Crystal  Symmetry  Case  Functional  Remark  Result
Fe  No. 229  sheared along [1-11] on (110), cell otherwise free to relax  r2SCAN  the same calculation in PBEsol missed its lab check; functionals differ widely for this metal  τ_ideal (true shear stress, first peak) 5.44 GPa
reaction MgF(OH)(g) → MgF(g) + OH(g)  -  -  B2GP-PLYP-D3(BJ)//ωB97X-D3(BJ)  not checked against measurements  0 K bond dissociation energy 4.59 eV
the gas-phase reaction PbI2 → PbI + I  -  -  a collision-limit estimate on ωB97M(2)//PBE0-D3(BJ)  not checked against measurements; spin-orbit coupling is treated only roughly  log10(k∞,max/s⁻¹) at 200 °C -8.3; log10(k∞,max/s⁻¹) at 300 °C -4.1; log10(k∞,max/s⁻¹) at 400 °C -1.2
amorphous InGaZnO4 (cooled at 270 K/ps)  -  O atom (bonded to 1 Ga and 3 Zn; 3.23 Å from the defect) at an O vacancy (charge +2; the missing O was bonded to 2 In and 2 Zn; nearest metals In at 2.2 Å, In at 2.4 Å, Zn at 2.7 Å, Zn at 2.9 Å and Zn at 3.1 Å)  r2SCAN  not checked against measurements; a learned potential made the glass; without the cell's charged background, about 0.2 eV higher per unit of positive charge; with the core hole its sign may differ  initial-state oxygen 1s core-electron binding energy minus its mean value in the film without defects 0.47 eV; initial-state oxygen 1s core-electron binding energy minus that of the same atom without the defect 0.15 eV
Si(111), with one Cl on each top Si atom, after replacing 0.9 Cl per nm² by F  -  1.15 nm² cell  HSE06//r2SCAN+rVV10  r2SCAN+rVV10 missed its lab check on level shifts  highest occupied energy level in the top half of the slab with respect to vacuum -6.33 eV; conduction band edge of the slab's upper half on the absolute (vacuum) scale -4.70 eV
amorphous indium gallium zinc oxide with an atomic ratio of In:Ga:Zn = 1:3:2  -  O atom (bonded to 3 Ga; 2.71 Å from the defect) at an O vacancy holding two H (charge +2; as one H on metal and a hydroxyl; the missing O was bonded to 2 Ga and 1 Zn; nearest metals Ga at 1.9 Å, Ga at 2.0 Å, Zn at 2.9 Å, Ga at 3.3 Å and Ga at 3.3 Å)  r2SCAN  such values missed their lab check; a learned potential made the glass  ¹⁷O quadrupole coupling C_Q (eQV_zz/h) 6.18 MHz; EFG asymmetry parameter η 0.21
β-Si3N4(0001) surface with 6.0 NH2/nm² and 6.0 NH/nm²  -  reaction N-H* + ZrCp(NMe2)3 → N-Zr(C5H5)(NMe2)2* + HNMe2 (first ligand exchange), surface cell area 1.50 nm²  r2SCAN+rVV10  not checked against measurements  adsorption energy before reaction, E(adsorbed) − E(separated) -0.93 eV; overall reaction energy, from separated reactants to separated products -0.44 eV; energy of the separated products relative to the separated reactants, at the best site found -0.53 eV; reaction energy to the adsorbed product state, referenced to the separated reactants, before desorption -0.13 eV
aqueous-phase ligand substitution [Cd(H2O)7]²⁺ + SO4²⁻ → [Cd(SO4)(H2O)5] + 2 H2O  -  ligand, in any protonation state: sulfate  PBE0-D3(BJ)/SMD//B3LYP-D4 with 12 explicit outer waters  the same calculation in ωB97M-V/SMD missed its lab check; the method's mean absolute error on like measurements is 2.2 log units  log₁₀ K_bind (25 °C) 7.0
amorphous indium gallium zinc oxide with an atomic ratio of In:Ga:Zn = 4:1:1  -  O atom (of a hydroxyl; neighbours In at 2.18 Å (which has 6 O), In at 2.21 Å (6 O); H at 0.980 Å; 0.98 Å from the defect) at interstitial H (charge -1; as a hydroxyl; nearest metals In at 2.3 Å, Zn at 2.4 Å, In at 2.6 Å, In at 2.7 Å and In at 3.4 Å)  r2SCAN  such values missed their lab check; a learned potential made the glass; it may ionize in a larger cell; metals trap two of the electrons, and in HSE06 such forms are almost never as stable as charge +1; includes a lasting rearrangement of the glass  ¹⁷O quadrupole coupling C_Q (eQV_zz/h) -5.62 MHz; EFG asymmetry parameter η 0.69
RuO⁻ formation by electron attachment to gas-phase RuOCl with loss of a neutral chlorine atom  -  -  PBE0-D3(BJ)//ωB97X-D3(BJ)  not checked against measurements; a ground state's spin is unsure  0 K thermochemical limit for the reaction 2.43 eV
polar orthorhombic (Pca21) ZrO2 with La on 6.25% of the cation sites and compensating vacancies on 1.56% of the O sites  -  (111) film at -3% biaxial strain, one quasi-random Zr30La2O63 cell, single domain, axis 1 the long one and 3 along the polarization as counted from fluorite  r2SCAN  not checked against measurements  d33,f (clamped film, out-of-plane) -18.75 pm/V
grain boundary diffusion of C along the Σ7 (321)[-111] symmetric tilt boundary in fcc Rh  -  -  RPBE  the same calculation in r2SCAN missed its lab check  relative energy of substitutional C, referenced to the most stable C state there 0.73 eV; energy penalty for interstitial occupancy by C relative to its most stable state there 0.00 eV